trichromium silicide (Cr3Si) (Pm-3n), random distribution of Si on the Cr sublattice, defect concentration 8% on the Cr sublattice, 6.2 per 100 sites overall, FM starting configuration by PBEsol → typical distance from Si to the nearest Si 2.52 Å, typical distance from Si to the nearest Cr 2.47 Å, typical distance from Cr to the nearest Cr 2.22 Å
a-Ti48Si12O40, rapidly cooled from the liquid state by PBEsol (remark: a learned potential made the glass) → typical distance from Si to the nearest Si 2.47 Å, typical distance from Si to the nearest O 3.05 Å, typical distance from Si to the nearest Ti 2.49 Å, typical distance from O to the nearest O 2.54 Å, typical distance from O to the nearest Ti 1.96 Å, typical distance from Ti to the nearest Ti 2.80 Å